OFR2 gives Ag2BiSbSe4 (space group Cmme) (remark: doubtful: it includes the strain energy of another functional's geometry) a formation energy of -0.21 eV atom⁻¹.
rev-vdW-DF2 gives Hf₃Ti₂Se₇Te₃ (space group P3m1) an electronic DOS in a window of about ±0.4 eV centered on the Fermi energy of 0.351 states/eV per atom.
GGA-PBEsol gives Cu₃S₂Se (space group R3m) an elastic modulus C33 of 150.8 GPa, an elastic modulus C44 of 16.95 GPa, a Hill-averaged Poisson ratio of 0.416, a longitudinal acoustic velocity (polycrystalline average) of 4.623 km/s, an isotropic aggregate VS of 1.756 km/s and an elastic Debye temperature θD of 227.6 K.
PET-MAD-S 1.6 (machine-learned potential) gives In7P2AsSb4 (space group R3m) a Hill shear modulus of 22.10 GPa, a modulus of elasticity (Hill average) of 57.68 GPa, an elastic modulus C11 of 82.29 GPa, an elastic modulus C12 of 33.11 GPa, an elastic modulus C13 of 30.02 GPa and an elastic modulus C33 of 93.41 GPa.
MACE-MPA-0 (machine-learned potential) predicts that Ba₂IrAl (space group R3m) (remark: without LO-TO splitting) has a top zone-centre optical mode of 284 1/cm.
LDA gives MnCrB₄ (space group P6/mmm) an electronic DOS in a window of about ±0.4 eV centered on the Fermi energy of 0.616 states/eV per atom, a spin polarization P close to the Fermi level of 19.12 % and a maximum site-projected spin moment of 1.675 μ_B.
HSE06 predicts that Pt₆Ag₂Zn (space group Fmmm) ((001) in-plane biaxial strain of +1.2%) has a theoretical energy band gap of 0.00 eV.
SevenNet-l3i5 (machine-learned potential) predicts that Ag4SeF2 (space group P2/m) has a formation energy of -0.59 eV atom⁻¹.
GW (G0W0@HSE06) predicts that TiSn₃S₇Se (space group R3m) (-2% axial strain in the [0001] direction) has a theoretical energy band gap of 1.48 eV.
r²SCAN+D3(BJ) predicts that IrSeF (space group P3m1) has a theoretical energy band gap of 1.28 eV.
r²SCAN gives Al₃In₂P₂Sb₃ (space group Cm) a formation energy of -0.35 eV atom⁻¹.
r²SCAN gives Zr₃ZnP (space group Cmcm) (using the Zr₃SiP cell parameters) an electronic DOS in a window of about ±0.2 eV centered on the Fermi energy of 0.919 states/eV per atom, a Hill shear modulus of 32.44 GPa, a modulus of elasticity (Hill average) of 89.32 GPa, a Hill-averaged Poisson ratio of 0.377, a longitudinal acoustic velocity (polycrystalline average) of 5.145 km/s and an isotropic aggregate VS of 2.289 km/s.
MACE-MPA-0 (machine-learned potential) gives BaSr₃Ti₄O₁₂ (space group Amm2) a softest optical mode frequency at q = 0 (negative if unstable) of -91.75 1/cm.
PET-OMat-S (machine-learned potential) gives TaCrSi₃C₅ (space group P3m1) a volume per atom of 11.3 Å^3/atom.
PET-OMat-S (machine-learned potential) predicts that Mg₄Sc₂N (space group I4/mmm) has an elastic modulus C44 of 33.41 GPa, a Hill-averaged Poisson ratio of 0.253, a longitudinal acoustic velocity (polycrystalline average) of 6.525 km/s, an isotropic aggregate VS of 3.754 km/s and an elastic Debye temperature θD of 448.6 K.
SOGGA11 predicts that Mn₂Li₃Au₃ (space group Pmmm) (remark: not the ground state; doubtful: it relaxed to a cell whose proportions differ from the given one's by over 8%) has a volume per atom of 15.1 Å^3/atom.
PET-OMat-S (machine-learned potential) predicts that Mo₅Ag₂ (space group C2/m) has a volume per atom of 16.3 Å^3/atom.
HSE06 predicts that Na₂SnH₅F (space group I4mm) has a theoretical lowest direct bandgap of 1.439 eV.
GGA-PBEsol predicts that titanium orthosilicate (space group Pmmm) has a formation energy of -2.89 eV atom⁻¹.
N12 gives stannite Cu₂CdSnTe₄ a volume per atom of 29.9 Å^3/atom.
r²SCAN gives anatase (titanium dioxide) ((001) in-plane biaxial strain of +2%) an E_strained − E_unstrained of 8.609 meV per atom and a direction-averaged in-plane stress σip (positive for tension) of 6.083 GPa.
GGA-PBEsol predicts that ordered AlP₀.₆₂₅As₀.₃₇₅ (space group Amm2) (remark: doubtful) has an average electron effective mass of 0.31 m₀.
PET-OMAD-S (machine-learned potential) gives Ti₂Ta₅ (space group I4/mmm) (remark: without LO-TO splitting) a top zone-centre optical mode of 237 1/cm.
HSE06 gives La₆AgAuO₁₂ (space group C2/m) ((001) in-plane biaxial strain of -1.5%) a distance from silver to the furthest atom in its first coordination sphere of 1.981 Å and a lattice strain perpendicular to the (001) planes of 1.708 %.